First-principles data

Al1 In1 Se1 Te3 Zn1 (P1) by DFT-PBEsol => calculated band gap E$_g$ 1.16 eV
Be1 Te1 (Fm$\bar{3}$m) by rSCAN => DOS within ~0.2 eV of E$_F$ 0.273 states/eV per atom, mean magnitude of the group velocity on the Fermi surface 6.820 10⁵ m/s, energy relative to zinc blende 587.5 meV atom⁻¹
Ba2LuTaO6 (Fm-3m) by DFT-HSE06 => calculated band gap E$_g$ 5.07 eV
Ag1 Ti2 V1 (P4$_2$/mmc) by r2SCAN+SOC => DOS within ~0.2 eV of E$_F$ 0.884 states/eV per atom
Mo3 Pt1 S7 Te1 (P3m1) by r2SCAN+D3(BJ) => formation energy from the elements -0.62 eV/atom
O8 Sc1 Ta1 Ti2 (I$\bar{4}$m2) by PET-OMat-S+D3(BJ) (machine-learned potential) => average volume per atom 11.9 Å3/atom
S2 Se2 Sn1 V1 (P$\bar{3}$m1), +2% biaxial strain in the (0001) plane, other dimensions held by OFR2 => DOS within ~0.2 eV of E$_F$ 0.404 states/eV per atom, spin polarisation of the electronic states near the Fermi level 79.63 %, largest atomic spin magnetic moment 1.357 μB
BaMg2AgZn (I4mm) by DFT-PBEsol => elastic tensor component C$_{33}$ 51.03 GPa, elastic tensor component C$_{44}$ 19.34 GPa, Poisson's ratio from the Hill-averaged bulk and shear moduli 0.387
H1 I1 O1 Sr1 (P6$_3$mc) by DFT-r2SCAN => cell parameter a 4.277 Å, c 11.51 Å, calculated density 4.216 g cm⁻³, average nearest-neighbor distance ⟨d$_{NN}$⟩ 1.895 Å, shortest O–X distance (X in the first shell) 0.968 Å, maximum distance from O to its first-shell neighbors 0.968 Å
Al2 C1 O1 (R$\bar{3}$m) by DFT (LDA) => calculated direct band gap 0.690 eV
Li2 Na1 O4 Ta1 (C2/m) by v2-sregTM (remark: doubtful) => m$_e$* 1.06 m0
chalcopyrite CuBSe2 (I-42d), +1.5% biaxial strain in the (001) plane by DFT-PBEsol => energy difference ΔE with respect to the unstrained lattice 3.201 meV atom⁻¹, average of the two in-plane principal stresses (tension taken as positive) 2.021 GPa
Fe2Ga2Ge (P-3m1) by DFT-PBEsol (remark: not the ground state) => average volume per atom 13.7 Å3/atom
Ge1 Mo4 Si7 (Pmm2) by SCAN (remark: doubtful: it includes the strain energy of another functional's geometry) => formation energy from the elements -0.42 eV/atom
ZnCd5Te6 (R3) by DFT-PBEsol => average volume per atom 33.0 Å3/atom
Br6 Mg1 Rb1 Sb1 (P312) by DFT-PBEsol (remark: doubtful: two programs disagree under PBEsol) => m$_e$* 0.93 m0
C3 Si2 Ti1 (P6$_3$mc), +3% uniaxial strain along [0001] by PBEsol+DMFT => calculated band gap E$_g$ 0.97 eV
C4 Mg1 Sr1 (Cmmm) by DFT-r2SCAN (remark: without LO-TO splitting) => highest phonon wavenumber at q = 0 (without LO–TO splitting) 1970 cm-1
Al2 Ga1 N2 Sb1 (I$\bar{4}$m2) by DFT-r2SCAN => formation energy from the elements -0.37 eV/atom
V2Mo3 (Fmmm) by BEEF-vdW => DOS within ~0.4 eV of E$_F$ 0.691 states/eV per atom
Mo1 P1 V1 (P$\bar{6}$2m) by DFT-PBEsol (remark: without LO-TO splitting) => highest phonon wavenumber at q = 0 (without LO–TO splitting) 474 cm-1
Ge1 W1 Zr1 (P$\bar{6}$2m) by revTPSS (remark: doubtful: it includes the strain energy of another functional's geometry) => formation energy from the elements -0.46 eV/atom
B1 Ga3 P3 Sb1 (Amm2) by PET-MAD-S 1.6 (machine-learned potential) => Debye temperature Θ$_D$ from the average sound velocity 428.4 K
Mo5 W4 (P$\bar{3}$m1) by DFT-r2SCAN => DOS within ~0.2 eV of E$_F$ 0.492 states/eV per atom